Within HSE06 on r2SCAN geometries, an O atom (bonded to 1 In, 1 Ga and 2 Zn; 3.76 Å from the defect) at an O vacancy holding one H (charge +1; as H on metal; the missing O was bonded to 2 In and 1 Ga; nearest metals Ga at 1.9 Å, In at 2.1 Å, In at 2.5 Å, Ga at 3.5 Å and In at 3.5 Å) in InGaZnO₄ (amorphous, quench rate = 270 K/ps) (remark: such values missed their lab check; a learned potential made the glass) is found to have a ¹⁷O quadrupole coupling constant (C_Q) of -2.17 MHz.